Simulation summary

At the r2SCAN on r2SCAN+rVV10 geometries level, a surface Cu atom (bonded to H and 9 Cu, and to B of the adsorbate; 0.1 Å above the adsorbate-free surface's top heavy atom) beside the adsorbed product of the step B2H6 → H* + B2H5* (B2H6 dissociates at its B-H bond) on pristine copper (111) substrate (coverage 1.14 per nm²) (remark: the product may have lower forms) shows a ground-state q_Bader(Cu) of 0.10 e and an atoms-in-molecules (AIM) charge on Cu with the core vacancy present and its charge counted of 0.61 e.